crystal	space group	method	remark	energy relative to the composition-weighted average of Mg2Zn4SSe5 and Mg2Cd4SSe5 in their P3m1 forms [meV per atom]
trigonal Mg2Zn3CdSSe5	P3m1	PBE+D3(BJ)	doubtful: it includes the strain energy of another functional's geometry	14.57